Simulation summary

## OsRu2Pd4 (C2/m)
DFT-LDA results
remark: doubtful: it includes the strain energy of another functional's geometry
ΔE<sub>mix</sub> vs. C2/m Os<sub>3</sub>Pd<sub>4</sub> and C2/m Ru<sub>3</sub>Pd<sub>4</sub>: -8.114 meV/atom